First-principles data

* MnRuPt3Ni3 (space group P4mm): r2SCAN density of states within about 0.2 eV of the Fermi level 0.632 states/eV per atom, spin polarisation near the Fermi level -43.00 %, largest spin moment on one atom 3.940 μB
* cubic C3 N1 Zr4 (space group Pm-3m, cubic), keeping the Ti4C3N lattice: PBEsol density of states within about 0.2 eV of the Fermi level 0.166 states/eV per atom
* HfNbC2 (space group P4/mmm), +1.6% biaxial strain in the (100) plane, other dimensions held: r2SCAN density of states within about 0.2 eV of the Fermi level 0.292 states/eV per atom, mean Fermi velocity 7.304 10⁵ m/s, energy relative to the unstrained cell 12.60 meV/atom, mean in-plane stress, positive in tension 10.46 GPa
* cubic Au1 Bi2 (space group Fm-3m, cubic), keeping the AuIn2 lattice: PBEsol density of states within about 0.2 eV of the Fermi level 0.228 states/eV per atom, mean Fermi velocity 14.31 10⁵ m/s
* W (space group Im-3m): AM05 density of states within about 0.2 eV of the Fermi level 0.441 states/eV per atom, mean Fermi velocity 8.298 10⁵ m/s, shear modulus (Hill average) 161.3 GPa, Young's modulus (Hill average) 417.2 GPa, elastic constant C11 565.8 GPa, elastic constant C12 222.1 GPa [expt.: shear modulus 160 GPa (isotropic-solid value), Young's modulus 406 GPa (bcc, 298 K), C11 501 GPa (cubic, single crystal, 293 K), C12 205 GPa (bcc)]
* TaWMo2 (space group P2/m), +2% biaxial strain in the (001) plane: SCAN density of states within about 0.2 eV of the Fermi level 0.400 states/eV per atom, mean Fermi velocity 7.455 10⁵ m/s
* Ti2SSe2Te (space group P3m1), +3% biaxial strain in the (0001) plane, other dimensions held: optB88-vdW (remark: doubtful) density of states within about 0.2 eV of the Fermi level 0.492 states/eV per atom
* WPt3 (space group I4/mmm): PW91 density of states within about 0.2 eV of the Fermi level 0.717 states/eV per atom, mean Fermi velocity 4.119 10⁵ m/s
* SnSiC2 (space group Pmm2), on the lattice of GeSiC2: LAK density of states within about 0.2 eV of the Fermi level 0.169 states/eV per atom, mean Fermi velocity 8.502 10⁵ m/s
* tetragonal Ba2 O6 Sb1 Ta1 (space group P4/mmm, tetragonal): PBE density of states within about 0.2 eV of the Fermi level 0.097 states/eV per atom
* Mo1 S4 Zr1, free-standing 2D crystal: PBE density of states within about 0.2 eV of the Fermi level 0.596 states/eV per atom
* rhombohedral Bi2 Fe1 O6 Ru1 (space group R3, rhombohedral), +2.4% strain applied along the [0001] axis: PBEsol density of states within about 0.2 eV of the Fermi level 0.686 states/eV per atom, spin polarisation near the Fermi level 24.95 %, largest spin moment on one atom 3.613 μB, energy relative to the unstrained cell 0.966 meV/atom, uniaxial stress, positive in tension 1.361 GPa
* Mo2AlN3 (space group P-3m1), at 1.5 GPa: PBEsol density of states within about 0.2 eV of the Fermi level 0.389 states/eV per atom
* Co2Al3 (space group R-3m): PBE density of states within about 0.2 eV of the Fermi level 0.657 states/eV per atom, spin polarisation near the Fermi level -23.89 %, largest spin moment on one atom 0.655 μB
* tetragonal Nb1 P1 Si1 (space group P4/nmm, tetragonal), keeping the NbSiAs lattice: PBEsol density of states within about 0.2 eV of the Fermi level 0.257 states/eV per atom, shear modulus (Hill average) 74.33 GPa, Young's modulus (Hill average) 188.4 GPa, elastic constant C11 268.7 GPa, elastic constant C12 67.65 GPa, elastic constant C13 57.92 GPa
* CaPd5 (space group P6/mmm): PBE density of states within about 0.2 eV of the Fermi level 0.848 states/eV per atom